DFT results

Pb3SiC2 (space group P3m1) by TPSS => density of states within about 0.2 eV of the Fermi level 0.282 states/eV per atom
InAl2Sb2As (space group #156) by GGA-PBEsol => energy of formation -0.2 eV per atom
SnSSe (space group #186), (0001)-plane biaxial strain: -0.8% by PBE+D3(BJ) => lattice constant a 3.724 Å, lattice constant c 11.87 Å, density 5.355 g/cm³, mean distance to the nearest neighbour 2.635 Å, shortest distance from Sn to its first shell of neighbours 2.606 Å, longest distance from Sn to its first shell of neighbours 2.694 Å
ilmenite-type MnSnO3 by r²SCAN0 => net moment 0.0 μB per atom